PBEsol gives Ta3Fe3Ni3AlGa2 (space group Imm2) an enthalpy of mixing ΔH_mix from the F4̄3m end members TaFeNiAl and TaFeNiGa of -0.385 meV per atom, a Hill-averaged Poisson ratio of 0.375, a longitudinal sound velocity vl (polycrystalline) of 4.997 km/s, an aggregate shear-wave velocity VS of 2.235 km/s and an elastic-constant Debye temperature TD of 320.4 K.
optB88-vdW gives Ti₃VC₂Si₂ (space group Pm) (remark: doubtful: the average over energy may be far from the value at the Fermi level itself, and can even change the other way) a DOS within ~0.2 eV of EF of 0.597 states/eV per atom.